compound  space group  system  functional  intraband plasma energy ħω_p [eV]
tetragonal FePd8  I4/mmm, No. 139  -  r2SCAN, from the optical spectrum  5.87
trigonal NaAg2Te2  P-3m1, No. 164  -  r2SCAN, from the optical spectrum  2.78
hexagonal HfTa2  P6_3/mmc, No. 194  -  r2SCAN, from the optical spectrum  3.20
orthorhombic LaFeAl4  Pmma, No. 51  -  r2SCAN, from the optical spectrum  1.86
orthorhombic Sc4GeTe3  Cmmm, No. 65  -  r2SCAN, from the optical spectrum  3.22
VAl  Cmmm  -  r2SCAN, from the optical spectrum  3.23
Nb2CuAl3  R-3m  -  r2SCAN+rVV10, from the optical spectrum  1.99
orthorhombic Mn3Co4Ge6  Cmm2, No. 35  -  r2SCAN, from the optical spectrum  2.72
Dy4SnTe3  I4/mmm  -  r2SCAN+rVV10, from the optical spectrum  4.25
hexagonal CaNi5  P6/mmm, No. 191  -  r2SCAN+rVV10, from the optical spectrum  4.50
hexagonal ZrMn6GaSn5  P-6m2, No. 187  -  r2SCAN, from the optical spectrum  1.75
rhombohedral Y4N3  R-3m, No. 166  -  r2SCAN, from the optical spectrum  2.85
tetragonal Hf4NiBi2  I4/mcm, No. 140  -  r2SCAN, from the optical spectrum  2.12
orthorhombic ZrSeBr  Pmmn, No. 59  -  r2SCAN, from the optical spectrum  3.81
Y2B3C2  Cmmm  -  r2SCAN, from the optical spectrum  4.73
tetragonal Sc2Pt4GaGe  P4/mmm, No. 123  -  r2SCAN, from the optical spectrum  3.31
rhombohedral Sc3Te4  R3m, No. 160  -  r2SCAN, from the optical spectrum  2.21
La11Mg9Co4  Cmmm  -  r2SCAN, from the optical spectrum  2.00
tetragonal In4AsSe3  I4/mmm, No. 139  -  r2SCAN+rVV10, from the optical spectrum  6.30
cubic TbOsGa3  Pm-3m, No. 221  -  r2SCAN, from the optical spectrum  3.56
tetragonal Ti2Cu3  P4/nmm, No. 129  -  r2SCAN+rVV10, from the optical spectrum  3.04
Nb2SnC MAX phase  -  -  r2SCAN, from the optical spectrum  5.52
Sn5SbTe4  I4/mmm  -  r2SCAN+rVV10, from the optical spectrum  3.09
orthorhombic TiW3  Immm, No. 71  -  r2SCAN, from the optical spectrum  5.76
tetragonal TaW7  P4/mmm, No. 123  -  r2SCAN+rVV10, from the optical spectrum  6.41
Y3CBi  Cmmm  -  r2SCAN, from the optical spectrum  2.81
orthorhombic BaLaCu10  Pmmm, No. 47  -  r2SCAN, from the optical spectrum  4.29
rhombohedral Ba2Ni2Zn  R-3m, No. 166  -  r2SCAN+rVV10, from the optical spectrum  3.24
monoclinic Sc2Ti2N3  C2/m, No. 12  -  r2SCAN, from the optical spectrum  2.65
tetragonal NaBaNb2O6  P4/mmm, No. 123  wavelength: 633, thickness: 10  r2SCAN, from the optical spectrum  3.73
orthorhombic YNiIn2  Cmcm, No. 63  -  r2SCAN+rVV10, from the optical spectrum  3.77
cubic Sc2PtGe  Fm-3m, No. 225  -  r2SCAN, from the optical spectrum  5.09